Calculations on a neutral vacancy on the Al sublattice (site 3 of 4) in ordered Ga0.2Al0.8N (space group Cm) (periodic cell with 50 atoms) with MS0 yield a total spin magnetic moment of the cell of 3.001 Bohr magnetons and a max. atomic spin moment ms of 0.487 Bohr magnetons.
With optB88-vdW, we obtain for the (100) Ba2In3Bi2 surface (space group C2/m) (slab thickness = 5.8 Å) an electronic DOS in a window of about ±0.2 eV centered on the Fermi energy of 0.366 states/eV per atom.
Calculations on a neutral N vacancy (site 2 of 5) in Ga2B3N5 (space group Cm) (30-atom cell) with r2SCAN yield a calculated largest gap near EF of 1.495 eV and a calculated HOMO-LUMO energy gap ΔEHL of 0.527 eV.
Calculations on Hf3NbAl2 (space group P-3m1) with PBEsol yield a heat of formation of -0.28 eV atom⁻¹.